Simulation summary

As₃B₄GaSb₂ [R3m]
functional: rMGGAC
density of states within about 0.2 eV of the Fermi energy: 0.148 states/eV per atom

HfTaNbC2 [Imm2], +1% biaxial strain in the (001) plane
functional: LDA
density of states within about 0.2 eV of the Fermi energy: 0.322 states/eV per atom

FeMnV₂ [Fm-3m]
functional: revTPSS
density of states within about 0.2 eV of the Fermi energy: 1.041 states/eV per atom
mean Fermi speed: 2.443 10⁵ m/s
degree of spin polarisation around EF: 49.98 %
maximum atom-resolved spin moment: 0.599 Bohr magnetons

FeCo2Sn4 [I4/mmm]
functional: PBEsol
density of states within about 0.2 eV of the Fermi energy: 0.689 states/eV per atom
degree of spin polarisation around EF: -16.07 %
VRH shear modulus G: 32.09 GPa
Young's modulus (Voigt–Reuss–Hill average): 88.00 GPa
second-order elastic constant C11: 190.1 GPa
second-order elastic constant C12: 69.75 GPa

BN₃Ti₄ [Pm-3m]
functional: HSE06
density of states within about 0.2 eV of the Fermi energy: 0.257 states/eV per atom

MAX-phase CGaMo₂, +2% uniaxial strain along [1-100], other dimensions held
functional: HSE06
density of states within about 0.2 eV of the Fermi energy: 0.451 states/eV per atom
energy difference ΔE with respect to the unstrained lattice: 5.194 meV/atom
longitudinal stress in uniaxial tension (+) or compression (−): 6.064 GPa

NiRu₂ [P-62m]
functional: r2SCAN
density of states within about 0.2 eV of the Fermi energy: 1.125 states/eV per atom
Drude ħω_p (rms average over x, y and z): 4.804 eV
ωp (basal plane): 4.487 eV
intraband plasma frequency ωp (E ∥ c): 5.383 eV
mean ρ0 × λ over crystal directions: 6.967 10⁻¹⁶ Ω m²
basal-plane resistivity scaling figure of merit (ρ0λ): 8.074 10⁻¹⁶ Ω m²

zirconium(IV) telluride [R-3m], -1% biaxial strain in the (0001) plane
functional: r²SCAN+D3(BJ)
density of states within about 0.2 eV of the Fermi energy: 0.238 states/eV per atom
mean Fermi speed: 4.668 10⁵ m/s
energy difference ΔE with respect to the unstrained lattice: 1.866 meV/atom
mean in-plane stress σ∥ (positive = tensile): -0.840 GPa

AuBaIn₂Si [I4mm]
functional: WC
density of states within about 0.2 eV of the Fermi energy: 0.373 states/eV per atom

Ti3S [Cmcm]
functional: LDA
density of states within about 0.2 eV of the Fermi energy: 0.733 states/eV per atom

CoMo₃Rh₂ [P-6m2]
functional: r2SCAN
density of states within about 0.2 eV of the Fermi energy: 0.952 states/eV per atom
degree of spin polarisation around EF: -4.47 %
maximum atom-resolved spin moment: 1.288 Bohr magnetons

GaO [P63mc]
functional: HSE06
density of states within about 0.2 eV of the Fermi energy: 0.269 states/eV per atom
mean Fermi speed: 7.823 10⁵ m/s

AlMo₅ [Cmmm]
functional: HSE06
density of states within about 0.2 eV of the Fermi energy: 0.685 states/eV per atom
VRH shear modulus G: 108.5 GPa
Young's modulus (Voigt–Reuss–Hill average): 283.7 GPa
isotropic Poisson ratio (VRH): 0.307
polycrystalline longitudinal sound velocity: 6.516 km s⁻¹
S-wave velocity of the polycrystalline material: 3.437 km s⁻¹

Ta2Pd [I4/mcm], on the lattice of Ta2Ni
functional: r²SCAN+rVV10
density of states within about 0.2 eV of the Fermi energy: 0.848 states/eV per atom

ordered CdSe₀.₅Te₀.₅ [Pmmn]
functional: TASK
density of states within about 0.2 eV of the Fermi energy: 0.018 states/eV per atom

BaZnAuGa2 [Imm2], on the lattice of BaMgAuGa2
functional: HSE06
density of states within about 0.2 eV of the Fermi energy: 0.405 states/eV per atom